Simulation summary

PBEsol ΔSCF on r2SCAN+rVV10 geometries run on clean W(110), surface W atom (bonded to 10 W, and to N of the adsorbate; 0.1 Å above the adsorbate-free surface's top heavy atom; one of 2 alike) beside intact adsorbed 1,2,4-triazole, adsorption density 0.88 nm⁻² (remark: its lab check passed, but had no case like this) finished: core-level W 4f7/2 binding energy (from the Fermi level, calibrated to one measured line) = 31.33 eV, core-level W 4f7/2 binding-energy shift (relative to the substrate's own line) = -0.06 eV